DFT results

Within r2SCAN, SrSb2 [P21/m] is found to have a D(E) averaged from about 0.4 eV below to about 0.4 eV above E$_F$ of 0.171 states/eV per atom.
Within r2SCAN+D3(BJ), Nb2S [P4/nmm] (+2% uniaxial strain along [110]) is found to have a volume of 17.1 Å³ per atom.
Within HSE06, cubic cesium strontium calcium chloride Cs$_2$SrCaCl$_6$ [Fm$\bar{3}$m, cubic] is found to have a volume of 34.5 Å³ per atom.
tetragonal NbSi$_5$Mo$_2$Ru$_4$ [I4/mmm, tetragonal] was studied in HSE06, where its heat of formation equals -0.53 eV atom⁻¹.
tetragonal Nb$_3$CN$_2$ [I4/mmm, tetragonal] was studied in PBEsol, where its bulk modulus equals 322 GPa.
orthorhombic chromium nitride Cr$_4$N [Cmmm, orthorhombic] (at 2.5 GPa) was studied in mBEEF, where its volume equals 10.1 Å³ per atom.
Within HSE06, orthorhombic hafnium zirconium nitride Hf$_2$ZrN [Cmmm, orthorhombic] (+2.4% uniaxial strain along [010]) is found to have a volume of 17.9 Å³ per atom.
Within r2SCAN, tetragonal copper gallium aluminum selenide Cu$_2$GaAlSe$_4$ [I$\bar{4}$, tetragonal] is found to have a volume of 21.7 Å³ per atom.
Ta2CrIr [P4/mmm] (-2.4% biaxial strain in the (001) plane) was studied in HSE06, where its calculated E$_g$ equals 0.00 eV.
tetragonal intermetallic Hf$_2$AgCu [P4mm, tetragonal] was studied in TM, where its heat of formation equals -0.11 eV atom⁻¹.
Within optB88-vdW, orthorhombic lanthanum platinum germanide La$_2$PtGe [Amm2, orthorhombic] is found to have a calculated E$_g$ of 0.00 eV.
tetragonal tantalum nickel aluminum germanide Ta$_2$Ni$_4$Al$_3$Ge$_3$ [I4/mmm, tetragonal] was studied in r2SCAN, where its mass per unit volume equals 9.261 g/cm^3, its average nearest-neighbor distance equals 2.545 Å, its lattice parameter a equals 4.025 Å, its unit-cell edge length c equals 19.82 Å, its mean nearest-neighbour (NN) distance of aluminum for a coordination number of 4 equals 2.481 Å and its mean nearest-neighbour (NN) distance of germanium for a coordination number of 4 equals 2.502 Å.